AuGe2S2 (No. 12) was studied in r2SCAN+SOC (remark: The undoped crystal's own electrons and holes change the coefficient by 10 μV/K or more up to 10²¹ per cm³ at 300 K, up to 10²¹ at 600 K and up to 10²¹ at 900 K, and the second set's often at heavier doping and lower temperature too. Those values hang on the overlap, and on giving electrons and holes the same relaxation time. r2SCAN can close a real gap. HSE06 gives these bands no gap), where its Seebeck coefficient S (undoped, DOS scattering, 300 K) equals -18 uV/K, its Seebeck coefficient S (undoped, DOS scattering, 600 K) equals -54 uV/K and its Seebeck coefficient S (undoped, DOS scattering, 900 K) equals -54 uV/K.